compound & symmetry & system & functional & result \\
\hline
NiWO4 & P2/c & at 8 GPa & PBEsol+DMFT & largest lasting moment of a d shell in the paramagnet 1.809 μB; largest instantaneous moment of a d shell 1.867 μB \\
MgCuZn2O4 & I-42m & at p = 4 GPa & PBEsol+DMFT & largest lasting moment of a d shell in the paramagnet 0.943 μB; largest instantaneous moment of a d shell 0.976 μB \\
Cr2Ru3Sn & P4/mmm & at the lattice parameters of Cr2Ru3Al & PBEsol+DMFT & largest lasting moment of a d shell in the paramagnet 1.126 μB; largest instantaneous moment of a d shell 2.273 μB; mass enhancement of the quasiparticles 1.830 \\
Mg2NbSb3 & Cmcm & - & PBEsol+DMFT & largest lasting moment of a d shell in the paramagnet 0.197 μB; largest instantaneous moment of a d shell 1.802 μB; mass enhancement of the quasiparticles 1.096 \\
CaVNO2 & I4/mcm & - & PBEsol+DMFT & largest lasting moment of a d shell in the paramagnet 0.041 μB; largest instantaneous moment of a d shell 1.517 μB \\
hcp Cr & - & - & PBEsol+DMFT & largest lasting moment of a d shell in the paramagnet 0.344 μB; largest instantaneous moment of a d shell 2.023 μB; mass enhancement of the quasiparticles 1.365 \\
CoIn3Ni4 & P4/mmm & - & PBEsol+DMFT & largest lasting moment of a d shell in the paramagnet 1.742 μB; largest instantaneous moment of a d shell 1.917 μB \\
BaVMnP2 & I-4m2 & - & PBEsol+DMFT & largest lasting moment of a d shell in the paramagnet 1.856 μB; largest instantaneous moment of a d shell 2.576 μB \\